{"compound": "scheelite-type lutetium phosphate", "method": "r2SCAN", "ΔE(VB1–VB2) [eV]": 0.00}
{"compound": "Ga2AlCrO6", "space_group": "R3", "method": "r2SCAN+U", "shear modulus μ [GPa]": 122, "tensile modulus [GPa]": 312, "Poisson coefficient": 0.28, "density [g/cm3]": 5.56, "bulk modulus −V(∂P/∂V) [GPa]": 239, "universal anisotropy index (5G_V/GR + KV/KR − 6)": 0.17}